Relaxed structures from a DFT study of Ba on Hf's site next to Sr on Hf's site in HfO2 (P21/c)

They can include metastable forms and reference structures, such as a clean host or a free molecule. Learned potentials proposed many of the starting structures, and made any amorphous part.

A periodic cell (BaHf46O96Sr, charge -2), relaxed in HSE06:
144
Lattice="-4.2463 10.3485 -5.2284 4.2463 10.3485 5.2284 11.134 -5.1742 -5.2284" pbc="T T T"
Sr 7.802 7.714 -8.969
O 5.86 6.495 -8.052
O 6.569 3.774 -7.913
O 6.483 9.254 -7.685
O 8.514 1.69 -7.062
O 3.283 6.945 -7.016
Hf 5.094 2.841 -6.769
Hf 5.064 7.948 -6.767
Hf 0.029 7.974 -6.767
Ba 7.61 5.537 -6.559
Hf 7.309 0.217 -6.323
Hf 2.197 5.384 -6.316
Hf 2.212 10.554 -6.314
Hf 7.177 10.643 -6.336
O 8.585 7.967 -6.219
O 8.947 9.367 -6.138
O -1.144 9.459 -6.066
O 8.941 -0.93 -6.021
O 3.906 4.326 -6.04
O 3.907 9.485 -6.006
O 9.328 4.129 -5.847
O 10.825 -3.926 -5.487
O 5.732 1.308 -5.361
O 10.908 1.358 -5.324
O 0.628 6.496 -5.342
O 10.941 6.479 -5.326
O 10.876 11.64 -5.341
O 0.645 11.674 -5.331
O 5.711 11.71 -5.335
O 5.641 6.634 -5.219
O 6.148 3.771 -5.1
O 1.152 8.984 -5.129
O 6.259 9.094 -5.09
O 8.051 0.921 -4.452
O 8.094 11.239 -4.474
O 2.924 6.01 -4.409
O -2.173 11.008 -4.378
O 2.942 11.192 -4.405
Hf 9.724 -0.195 -4.158
Hf 4.711 4.988 -4.168
Hf -0.449 10.093 -4.167
Hf 9.771 15.348 -4.17
Hf 9.812 4.926 -4.061
O 8.146 6.036 -4.149
Hf 4.671 10.107 -4.129
Hf 9.799 10.157 -4.091
Hf 6.856 2.398 -3.712
Hf 12.056 2.359 -3.702
Hf 1.795 7.525 -3.701
Hf 6.904 7.539 -3.711
Hf 12.042 7.524 -3.675
Hf 1.813 12.712 -3.729
Hf 6.892 12.735 -3.699
Hf 12.004 12.725 -3.709
O 3.537 13.749 -3.465
O 8.502 -1.65 -3.423
O 3.499 3.47 -3.398
O 8.582 3.451 -3.371
O -1.631 8.592 -3.398
O 3.499 8.612 -3.411
O 8.609 8.685 -3.414
O 8.504 13.876 -3.406
O -1.281 13.786 -3.317
O 5.31 1.27 -2.732
O 10.416 1.343 -2.735
O 0.242 6.38 -2.735
O 5.325 6.424 -2.683
O 10.479 6.452 -2.692
O 0.211 11.579 -2.692
O 5.32 11.595 -2.729
O 10.423 11.561 -2.728
O 5.291 16.771 -2.74
O 5.79 -1.229 -2.516
O 0.702 3.897 -2.536
O 5.808 3.935 -2.492
O 10.922 3.919 -2.484
O 0.698 9.063 -2.507
O 5.798 9.097 -2.495
O 10.929 9.089 -2.519
O 0.937 14.318 -2.465
O 5.784 14.269 -2.499
O 12.787 1.647 -1.814
O 2.517 1.723 -1.779
O 7.607 1.725 -1.785
O 2.52 6.906 -1.787
O 12.774 6.866 -1.832
O 2.496 12.075 -1.799
O 7.63 12.064 -1.827
O 2.533 17.277 -1.806
O 7.581 6.987 -1.724
Hf -0.896 2.8 -1.536
Hf 4.237 2.809 -1.528
Hf 9.311 2.828 -1.527
Hf -0.845 7.905 -1.541
Hf 4.256 7.965 -1.526
Hf 9.339 7.984 -1.526
Hf 4.235 13.129 -1.533
Hf -0.535 13.167 -1.54
Hf 1.34 0.201 -1.057
Hf 1.332 5.366 -1.088
Hf 6.457 5.412 -1.091
Hf 11.564 5.393 -1.082
Hf 1.367 10.487 -1.051
Hf 6.457 10.565 -1.097
Hf 1.405 15.799 -1.071
O 3.045 4.285 -0.772
O 13.248 4.255 -0.813
O 8.174 4.353 -0.818
O 3.122 9.501 -0.813
O 8.183 9.513 -0.818
O 3.096 14.663 -0.81
O 0.098 3.994 -0.05
O 4.898 6.528 -0.1
O 9.959 6.508 -0.121
O 4.898 11.679 -0.129
O 0.242 19.324 0.048
O 5.389 3.844 0.1
O 10.46 3.846 0.109
O 5.396 9.021 0.118
O 10.456 9.009 0.097
O 0.23 14.216 0.111
O 5.376 14.172 0.105
O 0.468 9.016 0.174
O 2.075 5.994 0.821
O 7.167 6.01 0.844
O 12.253 6.049 0.771
O 2.122 11.232 0.812
O 7.195 11.218 0.805
O 2.099 16.388 0.804
Hf 3.848 4.983 1.089
Hf 8.912 4.966 1.086
Hf 3.83 10.139 1.1
Hf 8.916 10.152 1.073
Hf 3.82 15.288 1.081
Hf 6.034 7.566 1.528
Hf 11.116 7.556 1.513
Hf 6.038 12.729 1.533
O 2.658 8.612 1.821
O 7.76 8.616 1.78
O 2.603 13.82 1.809
O 4.466 6.436 2.521
O 4.477 11.613 2.458
O 4.948 9.095 2.721
Hf 3.351 7.975 3.703

A periodic cell (BaHf46O96Sr, charge -4), relaxed in HSE06:
144
Lattice="-4.2463 10.3485 -5.2284 4.2463 10.3485 5.2284 11.134 -5.1742 -5.2284" pbc="T T T"
Hf 7.804 7.579 -8.898
O 6.137 6.503 -8.07
O 6.514 3.742 -7.94
O 6.675 9.127 -7.749
O 3.353 6.905 -7.032
O 8.515 7.258 -7.015
O 8.477 1.918 -6.921
Hf 5.055 2.772 -6.773
Hf 5.14 7.93 -6.76
Hf -0.013 7.983 -6.756
O 9.975 4.672 -6.588
Hf 7.352 0.236 -6.323
Ba 7.599 5.172 -6.322
Hf 2.21 5.37 -6.316
Hf 2.192 10.531 -6.303
Hf 7.345 10.567 -6.308
O 9.094 -0.834 -6.085
O 3.916 4.32 -6.063
O -1.15 9.538 -6.056
O 3.938 9.472 -6.054
O 9.14 9.611 -6.052
O 10.925 -3.848 -5.371
O 5.739 1.234 -5.373
O 0.626 6.502 -5.351
O 5.751 11.687 -5.352
O 10.876 1.273 -5.333
O 0.634 11.672 -5.332
O 10.91 11.734 -5.315
O 5.53 6.628 -5.235
O 1.128 8.991 -5.164
O 6.037 3.628 -5.052
O 6.281 9.054 -5.133
O 8.008 0.753 -4.387
O 2.906 5.956 -4.402
O 2.929 11.162 -4.4
O 8.052 11.216 -4.384
O -2.208 11.157 -4.335
Hf 4.675 10.122 -4.165
Hf 9.793 -0.222 -4.141
Hf 4.724 4.981 -4.147
Sr 9.797 5.054 -4.116
Hf -0.465 10.113 -4.083
Hf 9.79 10.132 -4.119
Hf 9.789 15.314 -4.149
O 7.631 5.85 -3.896
Hf 6.869 2.317 -3.673
Hf 12.033 2.369 -3.677
Hf 1.813 7.536 -3.745
Hf 12.05 7.587 -3.677
Hf 1.772 12.698 -3.708
Hf 6.847 12.734 -3.711
Hf 12.02 12.735 -3.718
Hf 6.813 7.54 -3.646
O -1.55 8.474 -3.565
O 8.605 -1.736 -3.451
O 8.62 3.181 -3.468
O 3.545 8.572 -3.465
O 8.648 8.563 -3.451
O -1.55 13.816 -3.526
O 3.506 13.757 -3.457
O 3.494 3.448 -3.409
O 8.483 13.855 -3.423
O 0.21 11.642 -2.762
O 5.28 1.222 -2.71
O 10.461 1.229 -2.713
O 0.242 6.406 -2.742
O 5.288 11.603 -2.734
O 10.462 11.565 -2.716
O 5.299 16.77 -2.715
O 5.238 6.432 -2.629
O 0.844 9.059 -2.64
O 5.803 -1.262 -2.528
O 0.706 3.926 -2.496
O 5.801 3.91 -2.477
O 10.563 6.574 -2.549
O 5.761 9.133 -2.483
O 10.954 9.129 -2.496
O 0.736 14.318 -2.514
O 5.761 14.266 -2.489
O 11.016 3.843 -2.388
O 12.795 1.723 -1.772
O 2.494 1.761 -1.762
O 2.491 6.917 -1.796
O 12.858 6.869 -1.791
O 2.48 12.063 -1.801
O 7.576 12.08 -1.798
O 2.493 17.292 -1.763
O 7.574 1.717 -1.722
Hf 9.338 2.793 -1.573
O 7.524 7.087 -1.596
Hf -0.741 7.95 -1.587
Hf -0.858 2.79 -1.522
Hf 4.244 2.814 -1.52
Hf 4.201 7.996 -1.506
Hf 9.354 7.971 -1.509
Hf 4.189 13.119 -1.537
Hf -0.853 13.232 -1.55
Hf 1.343 0.213 -1.083
Hf 1.353 5.387 -1.069
Hf 6.473 5.421 -1.119
Hf 11.577 5.394 -1.078
Hf 1.176 10.517 -1.082
Hf 6.431 10.56 -1.077
Hf 1.332 15.753 -1.057
O 8.206 4.365 -0.871
O 13.328 4.317 -0.801
O 3.092 4.353 -0.834
O 3.068 9.541 -0.838
O 8.192 9.559 -0.835
O 3.068 14.682 -0.828
O 4.879 6.535 -0.08
O 9.967 6.495 -0.064
O 4.88 11.688 -0.113
O -0.095 11.918 -0.129
O 0.534 8.826 0.041
O 0.252 3.835 0.115
O 5.382 3.843 0.103
O 10.451 3.852 0.135
O 5.364 9.024 0.122
O 10.487 8.982 0.088
O 5.357 14.173 0.113
O 0.285 19.386 0.073
O 0.273 14.31 0.151
O 2.086 6.034 0.817
O 12.295 6.039 0.802
O 2.031 11.177 0.841
O 7.179 11.201 0.834
O 7.144 5.98 0.864
O 2.061 16.324 0.869
Hf 3.84 4.989 1.074
Hf 8.902 4.963 1.091
Hf 3.755 10.15 1.066
Hf 8.92 10.132 1.061
Hf 3.814 15.303 1.08
Hf 11.135 7.542 1.532
Hf 6.012 7.556 1.53
Hf 6.034 12.735 1.54
O 2.664 8.604 1.816
O 7.753 8.598 1.779
O 2.674 13.774 1.786
O 4.453 6.446 2.527
O 4.467 11.607 2.488
O 4.954 9.111 2.72
Hf 3.368 7.993 3.703

A periodic cell (BaHf46O96Sr, charge -2), relaxed in DD-r2SCAN (22% exact exchange):
144
Lattice="-4.2408 10.328 -5.2028 4.2408 10.328 5.2028 11.0645 -5.164 -5.2028" pbc="T T T"
Sr 7.742 7.701 -8.924
O 5.797 6.482 -8.008
O 6.523 3.773 -7.873
O 6.435 9.238 -7.647
O 8.442 1.704 -7.012
O 3.232 6.954 -6.961
Hf 5.056 2.837 -6.732
Hf 5.018 7.934 -6.73
Hf 0.011 7.958 -6.731
Ba 7.578 5.544 -6.545
Hf 7.253 0.217 -6.29
Hf 2.169 5.372 -6.283
Hf 2.179 10.533 -6.281
Hf 7.121 10.62 -6.3
O 8.523 7.966 -6.186
O 8.899 9.365 -6.117
O -1.139 9.468 -6.055
O 8.893 -0.907 -6.008
O 3.885 4.339 -6.026
O 3.882 9.49 -5.99
O 9.272 4.125 -5.822
O 10.752 -3.916 -5.453
O 5.683 1.311 -5.327
O 10.834 1.355 -5.29
O 0.605 6.488 -5.308
O 10.862 6.467 -5.295
O 10.8 11.618 -5.311
O 0.619 11.656 -5.298
O 5.661 11.688 -5.299
O 5.599 6.625 -5.194
O 6.116 3.767 -5.08
O 1.137 8.965 -5.106
O 6.216 9.076 -5.066
O 7.986 0.904 -4.411
O 2.887 5.981 -4.368
O 2.896 11.147 -4.358
O 8.029 11.203 -4.434
O -2.191 10.963 -4.334
Hf 9.669 -0.191 -4.135
Hf 4.683 4.983 -4.15
O 8.081 6.011 -4.113
Hf -0.455 10.078 -4.143
Hf 4.635 10.092 -4.103
Hf 9.741 10.141 -4.068
Hf 9.712 15.32 -4.147
Hf 9.753 4.918 -4.037
Hf 6.812 2.4 -3.693
Hf 11.986 2.356 -3.681
Hf 1.776 7.514 -3.682
Hf 6.859 7.532 -3.692
Hf 11.97 7.514 -3.655
Hf 1.791 12.693 -3.712
Hf 6.844 12.714 -3.677
Hf 11.937 12.704 -3.689
O 3.525 13.701 -3.465
O 8.461 -1.66 -3.42
O 3.487 3.445 -3.399
O 8.542 3.429 -3.362
O -1.615 8.555 -3.396
O 3.487 8.574 -3.41
O 8.569 8.653 -3.408
O 8.467 13.83 -3.404
O -1.262 13.733 -3.318
O 5.272 1.268 -2.712
O 10.351 1.339 -2.713
O 0.23 6.364 -2.715
O 5.287 6.413 -2.667
O 10.413 6.439 -2.673
O 0.201 11.548 -2.673
O 10.359 11.542 -2.708
O 5.278 11.571 -2.706
O 5.252 16.737 -2.718
O 5.759 -1.222 -2.506
O 0.698 3.892 -2.525
O 5.779 3.933 -2.484
O 10.871 3.912 -2.475
O 0.695 9.046 -2.497
O 5.769 9.083 -2.484
O 10.874 9.075 -2.509
O 5.754 14.244 -2.489
O 0.929 14.296 -2.457
O 12.711 1.658 -1.789
O 2.489 6.914 -1.756
O 12.693 6.872 -1.805
O 2.46 12.08 -1.767
O 7.573 12.063 -1.796
O 2.501 17.269 -1.776
O 2.485 1.743 -1.748
O 7.547 1.746 -1.75
O 7.526 6.995 -1.696
Hf -0.894 2.792 -1.526
Hf 4.215 2.802 -1.519
Hf 9.262 2.821 -1.513
Hf -0.842 7.885 -1.529
Hf 4.232 7.948 -1.515
Hf 9.29 7.968 -1.514
Hf -0.533 13.138 -1.53
Hf 4.211 13.102 -1.522
Hf 1.33 0.199 -1.051
Hf 1.324 5.353 -1.082
Hf 6.423 5.401 -1.086
Hf 11.503 5.381 -1.074
Hf 6.422 10.543 -1.088
Hf 1.395 15.767 -1.065
Hf 1.357 10.465 -1.047
O 3.045 4.299 -0.783
O 13.193 4.264 -0.825
O 8.149 4.37 -0.83
O 3.119 9.508 -0.828
O 8.156 9.517 -0.829
O 3.096 14.659 -0.824
O 0.102 3.984 -0.051
O 4.869 6.517 -0.094
O 9.905 6.499 -0.112
O 4.868 11.66 -0.12
O 0.247 19.282 0.044
O 5.373 3.836 0.096
O 10.415 3.837 0.107
O 5.374 9.002 0.115
O 10.412 8.992 0.095
O 5.356 14.144 0.102
O 0.238 14.187 0.109
O 0.471 8.991 0.167
O 2.054 5.959 0.839
O 12.182 6.019 0.785
O 2.098 11.19 0.827
O 7.147 11.174 0.824
O 2.077 16.336 0.818
O 7.12 5.978 0.861
Hf 3.836 4.976 1.087
Hf 8.872 4.961 1.085
Hf 3.816 10.124 1.096
Hf 8.878 10.136 1.072
Hf 3.807 15.262 1.079
Hf 11.065 7.545 1.508
Hf 6.009 7.556 1.521
Hf 6.013 12.708 1.527
O 2.665 8.575 1.794
O 7.744 8.578 1.753
O 2.61 13.772 1.783
O 4.448 6.422 2.514
O 4.457 11.589 2.454
O 4.938 9.082 2.704
Hf 3.348 7.957 3.686

A periodic cell (BaHf46O96Sr, charge -4), relaxed in DD-r2SCAN (22% exact exchange):
144
Lattice="-4.2408 10.328 -5.2028 4.2408 10.328 5.2028 11.0645 -5.164 -5.2028" pbc="T T T"
Hf 7.743 7.565 -8.854
O 6.084 6.486 -8.022
O 6.472 3.742 -7.899
O 6.627 9.111 -7.718
O 3.307 6.915 -6.981
O 8.442 7.264 -6.959
O 8.409 1.934 -6.871
Hf 5.016 2.762 -6.741
Hf 5.1 7.915 -6.729
Hf -0.029 7.965 -6.721
O 9.923 4.676 -6.6
Hf 7.299 0.231 -6.294
Ba 7.553 5.16 -6.279
Hf 2.187 5.357 -6.287
Hf 2.162 10.509 -6.274
Hf 7.293 10.54 -6.279
O 9.049 -0.809 -6.076
O 3.905 4.337 -6.059
O -1.149 9.534 -6.037
O 3.915 9.475 -6.045
O 9.097 9.616 -6.045
O 10.854 -3.84 -5.338
O 5.695 1.233 -5.343
O 10.808 1.274 -5.303
O 0.608 6.491 -5.32
O 10.96 6.728 -5.328
O 0.61 11.649 -5.301
O 5.706 11.667 -5.324
O 10.836 11.708 -5.284
O 5.501 6.621 -5.208
O 1.115 8.973 -5.142
O 6.24 9.033 -5.113
O 5.996 3.612 -5.033
O 7.943 0.727 -4.35
O 2.878 5.929 -4.369
O 2.893 11.125 -4.367
O -2.222 11.114 -4.292
O 7.985 11.162 -4.34
Hf 9.736 -0.217 -4.123
Hf 4.702 4.974 -4.125
Sr 9.708 5.057 -4.095
Hf 4.642 10.106 -4.146
Hf 9.734 10.112 -4.102
Hf 9.735 15.286 -4.129
Hf -0.473 10.095 -4.049
O 7.503 5.776 -3.785
Hf 6.825 2.314 -3.658
Hf 11.961 2.369 -3.661
Hf 1.798 7.522 -3.731
Hf 11.979 7.573 -3.662
Hf 1.756 12.68 -3.696
Hf 6.803 12.711 -3.695
Hf 11.954 12.712 -3.701
Hf 6.764 7.529 -3.624
O -1.534 8.434 -3.565
O 8.571 -1.754 -3.457
O 8.588 3.146 -3.478
O 3.531 8.542 -3.463
O 8.613 8.501 -3.468
O 3.499 13.712 -3.459
O -1.535 13.764 -3.527
O 3.479 3.424 -3.412
O 8.456 13.797 -3.434
O 5.243 1.215 -2.695
O 10.401 1.223 -2.695
O 0.229 6.392 -2.725
O 10.401 11.542 -2.701
O 0.206 11.627 -2.747
O 5.251 11.574 -2.716
O 5.263 16.734 -2.699
O 5.183 6.423 -2.611
O 0.848 9.042 -2.629
O 5.774 -1.258 -2.521
O 0.703 3.92 -2.491
O 5.765 3.895 -2.472
O 10.499 6.556 -2.537
O 5.736 9.111 -2.481
O 10.894 9.113 -2.491
O 5.738 14.238 -2.485
O 0.734 14.293 -2.511
O 10.957 3.842 -2.39
O 2.461 6.92 -1.772
O 12.775 6.881 -1.762
O 2.456 12.058 -1.778
O 7.517 12.082 -1.769
O 7.519 1.739 -1.698
O 12.712 1.744 -1.743
O 2.464 1.773 -1.739
O 2.468 17.273 -1.745
Hf 9.293 2.782 -1.569
O 7.464 7.11 -1.563
Hf -0.739 7.931 -1.578
Hf -0.854 2.781 -1.515
Hf 4.221 2.804 -1.511
Hf 4.176 7.977 -1.496
Hf 9.305 7.952 -1.501
Hf 4.169 13.092 -1.529
Hf -0.847 13.203 -1.544
Hf 1.335 0.207 -1.079
Hf 1.344 5.372 -1.066
Hf 6.451 5.408 -1.142
Hf 11.519 5.378 -1.075
Hf 1.167 10.496 -1.079
Hf 6.399 10.536 -1.076
Hf 1.325 15.72 -1.057
O 8.186 4.377 -0.893
O 8.171 9.567 -0.859
O 13.279 4.332 -0.82
O 3.088 4.36 -0.846
O 3.056 9.537 -0.845
O 3.067 14.672 -0.842
O 4.854 6.522 -0.079
O 9.917 6.487 -0.063
O 4.852 11.666 -0.108
O 0.514 8.814 0.039
O 0.258 3.824 0.109
O 5.368 3.835 0.091
O 10.41 3.842 0.125
O 5.344 9.006 0.113
O 10.445 8.963 0.08
O 5.34 14.144 0.105
O 0.279 14.275 0.141
O 0.29 19.341 0.068
O 2.069 6.004 0.83
O 12.225 6.002 0.818
O 7.135 11.157 0.844
O 7.105 5.95 0.863
O 2.01 11.137 0.855
O 2.042 16.273 0.88
Hf 3.83 4.982 1.065
Hf 8.866 4.958 1.083
Hf 3.741 10.132 1.061
Hf 8.884 10.114 1.055
Hf 3.801 15.275 1.074
Hf 5.992 7.54 1.513
Hf 11.087 7.53 1.522
Hf 6.01 12.712 1.529
O 7.736 8.562 1.75
O 2.668 8.567 1.789
O 2.681 13.726 1.758
O 4.437 6.432 2.516
O 4.447 11.582 2.48
O 4.945 9.094 2.699
Hf 3.365 7.973 3.683

A periodic cell (BaHf46O96Sr, charge -2), relaxed in r2SCAN:
144
Lattice="-4.2421 10.3633 -5.2226 4.2421 10.3633 5.2226 11.0983 -5.1817 -5.2226" pbc="T T T"
Sr 7.772 7.728 -8.959
O 5.822 6.502 -8.038
O 6.555 3.787 -7.899
O 6.463 9.27 -7.675
O 8.476 1.703 -7.041
O 3.254 6.976 -6.987
Hf 5.08 2.852 -6.756
Hf 0.025 7.99 -6.754
Hf 5.044 7.963 -6.753
Ba 7.618 5.566 -6.573
Hf 7.278 0.223 -6.317
Hf 2.181 5.395 -6.308
Hf 2.193 10.573 -6.305
Hf 7.144 10.662 -6.326
O 8.558 7.991 -6.214
O 8.938 9.419 -6.155
O 3.903 4.355 -6.051
O -1.135 9.499 -6.079
O 8.919 -0.911 -6.032
O 3.898 9.52 -6.015
O 9.285 4.114 -5.829
O 10.781 -3.927 -5.474
O 5.7 1.318 -5.349
O 10.865 1.359 -5.312
O 0.611 6.511 -5.329
O 10.886 6.483 -5.32
O 0.625 11.696 -5.32
O 5.677 11.729 -5.321
O 10.83 11.658 -5.333
O 5.619 6.645 -5.217
O 6.144 3.782 -5.099
O 1.152 8.995 -5.123
O 6.243 9.105 -5.085
O 8.013 0.91 -4.427
O 2.904 6.003 -4.383
O -2.187 11.002 -4.352
O 2.912 11.186 -4.372
O 8.055 11.241 -4.447
Hf 4.703 4.996 -4.164
Hf -0.449 10.109 -4.158
Hf 9.743 15.371 -4.16
Hf 9.696 -0.194 -4.149
O 8.11 6.034 -4.131
Hf 4.655 10.121 -4.118
Hf 9.772 10.172 -4.084
Hf 9.781 4.928 -4.048
Hf 6.83 2.404 -3.707
Hf 12.018 2.359 -3.698
Hf 1.783 7.534 -3.697
Hf 12 7.533 -3.672
Hf 6.879 7.552 -3.707
Hf 1.8 12.732 -3.727
Hf 11.968 12.742 -3.705
Hf 6.866 12.753 -3.692
O 3.535 13.749 -3.479
O 8.486 -1.669 -3.437
O 8.56 3.445 -3.368
O 3.5 3.457 -3.415
O -1.618 8.588 -3.407
O 3.499 8.603 -3.425
O 8.592 8.682 -3.425
O 8.491 13.878 -3.42
O -1.253 13.772 -3.34
O 5.284 1.272 -2.724
O 10.373 1.345 -2.727
O 0.232 6.384 -2.728
O 5.3 6.435 -2.679
O 10.437 6.461 -2.685
O 0.204 11.585 -2.684
O 5.291 11.61 -2.718
O 10.381 11.581 -2.72
O 5.264 16.795 -2.729
O 5.781 -1.225 -2.513
O 0.707 3.904 -2.532
O 5.799 3.948 -2.492
O 10.903 3.925 -2.482
O 0.702 9.078 -2.505
O 5.791 9.114 -2.492
O 10.907 9.107 -2.517
O 5.775 14.294 -2.496
O 0.94 14.35 -2.466
O 2.495 1.749 -1.752
O 12.741 1.668 -1.791
O 7.569 1.751 -1.753
O 2.499 6.939 -1.76
O 12.725 6.897 -1.809
O 2.469 12.122 -1.77
O 7.594 12.106 -1.8
O 2.512 17.327 -1.781
O 7.55 7.016 -1.703
Hf -0.893 2.806 -1.53
Hf 4.229 2.816 -1.523
Hf 9.286 2.836 -1.515
Hf -0.838 7.914 -1.533
Hf 4.246 7.98 -1.519
Hf 9.316 8.001 -1.519
Hf -0.526 13.184 -1.538
Hf 4.224 13.151 -1.526
Hf 1.332 0.205 -1.057
Hf 1.328 5.374 -1.088
Hf 6.438 5.424 -1.091
Hf 11.529 5.404 -1.08
Hf 1.36 10.503 -1.053
Hf 6.437 10.585 -1.094
Hf 1.399 15.826 -1.07
O 3.053 4.315 -0.79
O 13.224 4.282 -0.831
O 8.166 4.384 -0.831
O 3.126 9.54 -0.833
O 8.172 9.55 -0.834
O 3.103 14.709 -0.828
O 0.103 4 -0.05
O 4.878 6.54 -0.096
O 9.924 6.523 -0.114
O 4.875 11.701 -0.122
O 0.251 19.349 0.048
O 5.39 3.849 0.097
O 10.443 3.85 0.109
O 5.39 9.033 0.117
O 10.438 9.023 0.097
O 0.243 14.232 0.111
O 5.373 14.192 0.105
O 0.474 9.021 0.166
O 2.059 5.977 0.847
O 12.21 6.039 0.791
O 2.101 11.226 0.833
O 7.164 11.212 0.829
O 2.084 16.393 0.822
O 7.138 6.001 0.865
Hf 3.848 4.989 1.094
Hf 8.892 4.974 1.092
Hf 3.824 10.154 1.102
Hf 8.898 10.167 1.077
Hf 3.814 15.308 1.084
Hf 6.019 7.578 1.526
Hf 11.085 7.566 1.512
Hf 6.023 12.748 1.532
O 2.666 8.605 1.799
O 7.756 8.609 1.759
O 2.611 13.819 1.788
O 4.45 6.446 2.522
O 4.459 11.628 2.462
O 4.948 9.114 2.717
Hf 3.351 7.99 3.702

A periodic cell (BaHf46O96Sr, charge -4), relaxed in r2SCAN:
144
Lattice="-4.2421 10.3633 -5.2226 4.2421 10.3633 5.2226 11.0983 -5.1817 -5.2226" pbc="T T T"
Hf 7.774 7.587 -8.891
O 6.107 6.507 -8.054
O 6.499 3.752 -7.93
O 6.658 9.143 -7.746
O 3.327 6.938 -7.007
O 8.477 7.286 -6.989
O 8.442 1.94 -6.897
Hf 5.037 2.774 -6.765
Hf 5.124 7.945 -6.753
Hf -0.017 7.997 -6.746
O 9.956 4.69 -6.621
Hf 7.326 0.237 -6.321
Ba 7.578 5.178 -6.307
Hf 2.2 5.38 -6.313
Hf 2.175 10.548 -6.301
Hf 7.318 10.582 -6.305
O 9.078 -0.813 -6.101
O 3.921 4.352 -6.084
O 3.932 9.506 -6.07
O -1.144 9.567 -6.063
O 9.123 9.647 -6.067
O 10.885 -3.852 -5.36
O 5.713 1.237 -5.366
O 10.992 6.752 -5.351
O 10.838 1.278 -5.324
O 0.613 6.514 -5.342
O 0.616 11.69 -5.324
O 5.723 11.707 -5.346
O 10.867 11.75 -5.306
O 5.515 6.642 -5.23
O 1.13 9.003 -5.161
O 6.02 3.626 -5.05
O 6.267 9.063 -5.133
O 7.972 0.732 -4.367
O 2.893 5.949 -4.383
O 2.908 11.162 -4.381
O 8.012 11.203 -4.356
O -2.217 11.154 -4.309
Hf 4.661 10.136 -4.161
Hf 9.767 -0.223 -4.137
Hf 4.719 4.988 -4.138
Sr 9.749 5.068 -4.111
Hf -0.466 10.126 -4.067
Hf 9.762 10.142 -4.115
Hf 9.764 15.335 -4.143
O 7.546 5.807 -3.817
Hf 6.845 2.316 -3.673
Hf 11.993 2.372 -3.676
Hf 1.806 7.544 -3.747
Hf 12.012 7.597 -3.677
Hf 1.765 12.717 -3.711
Hf 6.822 12.75 -3.712
Hf 11.986 12.752 -3.719
Hf 6.785 7.552 -3.64
O -1.536 8.465 -3.581
O 8.593 -1.76 -3.473
O 8.607 3.162 -3.487
O 8.635 8.537 -3.477
O 3.544 8.57 -3.479
O -1.535 13.813 -3.543
O 3.509 13.759 -3.473
O 3.491 3.437 -3.426
O 8.476 13.846 -3.449
O 0.206 11.664 -2.758
O 5.255 1.219 -2.706
O 10.424 1.227 -2.708
O 0.231 6.414 -2.737
O 5.263 11.613 -2.729
O 10.425 11.58 -2.713
O 5.275 16.791 -2.71
O 5.199 6.443 -2.623
O 0.859 9.074 -2.639
O 5.795 -1.262 -2.53
O 0.713 3.935 -2.498
O 5.787 3.912 -2.48
O 10.525 6.581 -2.548
O 5.756 9.143 -2.488
O 10.929 9.144 -2.498
O 0.744 14.343 -2.518
O 5.758 14.288 -2.493
O 10.991 3.855 -2.397
O 2.473 6.943 -1.777
O 12.81 6.903 -1.766
O 2.466 12.098 -1.783
O 7.539 12.122 -1.775
O 7.541 1.743 -1.702
O 12.746 1.749 -1.748
O 2.475 1.78 -1.744
O 2.477 17.332 -1.748
Hf 9.316 2.797 -1.572
O 7.489 7.127 -1.569
Hf -0.736 7.957 -1.584
Hf -0.852 2.795 -1.518
Hf 4.235 2.819 -1.516
Hf 4.191 8.008 -1.5
Hf 9.33 7.982 -1.504
Hf 4.182 13.14 -1.534
Hf -0.845 13.254 -1.549
Hf 1.338 0.213 -1.086
Hf 1.349 5.394 -1.071
Hf 6.463 5.43 -1.139
Hf 11.545 5.401 -1.08
Hf 1.17 10.534 -1.086
Hf 6.412 10.576 -1.081
Hf 1.328 15.778 -1.061
O 3.096 4.375 -0.851
O 8.201 4.391 -0.895
O 8.186 9.597 -0.861
O 13.309 4.347 -0.825
O 3.063 9.569 -0.85
O 3.073 14.721 -0.847
O 4.861 6.545 -0.08
O 9.934 6.509 -0.064
O 4.859 11.706 -0.11
O 0.523 8.843 0.04
O 0.263 3.837 0.111
O 5.383 3.847 0.095
O 10.435 3.854 0.127
O 5.359 9.035 0.116
O 10.471 8.993 0.082
O 5.356 14.191 0.107
O 0.282 14.325 0.145
O 0.295 19.408 0.07
O 2.075 6.025 0.835
O 12.252 6.022 0.823
O 7.152 11.196 0.85
O 7.12 5.971 0.871
O 2.014 11.174 0.861
O 2.049 16.329 0.885
Hf 3.839 4.995 1.072
Hf 8.886 4.97 1.09
Hf 8.903 10.145 1.06
Hf 3.75 10.162 1.068
Hf 3.81 15.323 1.079
Hf 6 7.562 1.52
Hf 11.108 7.552 1.526
Hf 6.02 12.751 1.534
O 2.67 8.597 1.795
O 7.748 8.592 1.756
O 2.684 13.773 1.763
O 4.438 6.453 2.525
O 4.45 11.621 2.488
O 4.955 9.127 2.711
Hf 3.369 8.005 3.7
